Calculated properties

## InAsS [Pnma]
r2SCAN+rVV10 results
barrier height for layer gliding: 7.31 meV Å⁻²
interlayer slip barrier (harder-to-shear interface if there are two): 7.31 meV Å⁻²